Simulation summary

With r²SCAN+rVV10, we obtain for the band of the symmetric C-H stretch of CH2 bonded to C and N (one mode per cell) at the reacting site after the step (O)2Hf(NEtMe)2* + H2O → (O)2Hf(NEtMe)(OH)* + HNEtMe (earlier: Hf(NEtMe)4 binds at O-H and loses NEtMe as HNEtMe, then the grafted group loses NEtMe as HNEtMe to another O-H) on a-SiO2 (4.1 OH/nm²) (cell area 1.5 nm²) (remark: such values missed their lab check in r2SCAN+rVV10; one small patch, and a learned potential made the glass; the product may have lower forms) a harmonic frequency of 2974 1/cm, a fundamental frequency in the Morse oscillator model of 2842 1/cm and a harmonic frequency ω of the deuterated analog (D for H) of 2162 1/cm.